First-principles data

Within r2SCAN ΔSCF on r2SCAN+rVV10 geometries, a surface Al atom (bonded to 3 O, and to O of the adsorbate; 0.2 Å above the adsorbate-free surface's top heavy atom) beside reacted SiMe3(OH) (split into C2H7OSi (on Al and O) and CH3 (on Al)) on bare alpha-Al<sub>2</sub>O<sub>3</sub> (0001) (coverage 0.73 per nm²) (remark: its lab check passed, but had no case like this; other products may be lower) is found to have a core-level Al 2p3/2 binding-energy shift (relative to the substrate's own line) of -0.04 eV, an initial-state part of the Al 2p3/2 shift (relative to the substrate's own line) of -0.45 eV and a final-state (screening) part of the Al 2p3/2 shift (relative to the substrate's own line) of 0.41 eV.